First-principles data

Calculations on AuCuZn2 (Pmmn) (-2.4% biaxial strain in the (001) plane, other dimensions held) with r²SCAN yield a mean NN distance of 2.617 Å, a shortest Zn–neighbor distance in the first coordination shell of 2.610 Å and a longest Zn–neighbour distance in the first coordination sphere of 2.740 Å.

Calculations on FePt2Ni (P4/mmm, No. 123) (biaxial ε∥ = -0.75%, (001) plane) with PET-OMat-S (machine-learned potential) yield an E(ε) − E(0) of 1.149 meV/atom and an average in-plane stress (tensile positive) of -1.679 GPa.